First-principles data

## fluorinated m-HfO₂(1̄11) (18.3 F/nm²), recoil ejection of O from the surface, θ = 50° from the outward normal, φ random over open azimuths, O with 3 O-Hf surface bonds sitting 1.84 Å beneath the highest atom, 1.31 nm² cell, T = 0 K
RPBE on r2SCAN geometries results
remark: not checked against measurements
frozen-atom removal energy (to take neutral O far away with every atom frozen): 9.03 eV

## one-layer MoS₂ bearing 5.7 added O atoms per nm², recoil ejection of SO3 from the surface, kick along the outward normal to the group SO3 as a whole with ligands that it shared with its neighbours, which has 1 S-Mo, 1 S-O and 1 O-Mo bonds to the surface and whose S lies 1.18 Å below the highest atom, 1.40 nm² cell at 0 K
r2SCAN meta-GGA results
remark: not checked against measurements
frozen-atom removal energy (to take neutral SO3 far away with every atom frozen): 5.63 eV

## pristine Al(110) after an uptake of 4.4 Br atoms nm⁻², recoil ejection of AlBr from the surface, AlBr recoiling as a unit along the outward normal, bound to the surface by 7 Al–Al bonds, its Al initially 2.31 Å below the uppermost atom, 0.90 nm² supercell at 0 K
r2SCAN meta-GGA results
remark: this method missed its lab check on differences between elements' cohesive energies
frozen-atom removal energy (to take neutral AlBr far away with every atom frozen): 2.52 eV

## initially clean TiN(100) with 2.8 Cl atoms added per nm², recoil ejection of TiCl from the surface, TiCl recoiling as a unit along the outward normal, bound to the surface by 5 Ti–N bonds, its Ti initially 2.31 Å below the uppermost atom, 0.71 nm² supercell at 0 K
PBEsol on r2SCAN geometries results
remark: not checked against measurements
frozen-atom removal energy (to take neutral TiCl far away with every atom frozen): 9.25 eV